Simulation summary

formula	space group	system	functional	remark	result
TaWMo2Se8	Cm	Nb substituting for Mo (site 1 of 2), 1 in 4	r²SCAN+D3(BJ)	doubtful: the cells may differ in a second way, such as a distortion that only some of them made, so their differences needn't come from the stated change	ΔE_sub -0.68 eV
CeU₃B₃C₅	Pmm2	-	HSE06	-	average DOS within approximately ±0.4 eV of the Fermi level 0.503 states/eV per atom
Hf₃PTe₃(010) surface	P2₁/m	thickness t = 5.7 Å	r²SCAN+SOC	-	vacuum work function 4.44 eV
Sr₅N₂S₂(010) surface	C2/m	thickness t = 9.7 Å	HSE06	-	calculated min. direct gap 1.537 eV
Ti4Al5	I4/mmm	(110) surface, 6.1 Å film	HISS	doubtful: it includes the strain energy of another functional's geometry	specific surface energy 2.07 J m⁻²
PdAu₃Al(110) surface	C2/m	thickness t = 11.4 Å	HISS	-	vacuum work function 4.76 eV
SrCuGe(110) surface	I4₁md	thickness t = 4.6 Å	r2SCAN	-	average nearest-neighbor distance 2.516 Å; geometric slab thickness excluding atomic radii 3.585 Å; minimum interatomic distance 2.279 Å
Al₂CO(110) surface	I4̄2d	thickness t = 4.7 Å	PBEsol	-	calculated energy band gap 0.42 eV
In₂Te₅(I)	Cc	-	r²SCAN0	-	calculated largest energy gap near the Fermi level 2.123 eV; calculated HOMO-LUMO gap 2.123 eV
Ga₂AlAsSb₂	C222	arsenic-site tin (SnAs), with 12.5% tin	LDA	-	calculated largest energy gap near the Fermi level 0.290 eV; calculated HOMO-LUMO gap 0.000 eV
Bi2Sb4SeTe8	P3m1	neutral Bi vacancy (site 1 of 2), 45-atom cell	r²SCAN+D3(BJ)	-	average outward relaxation of the first-neighbor shell around the defect -0.058 Å; maximum host-atom displacement Δr_max 0.358 Å
Rb₂LiMnH₆	P3̄m1	-	LDA	-	magnetic moment per atom 0.20 μ_B/atom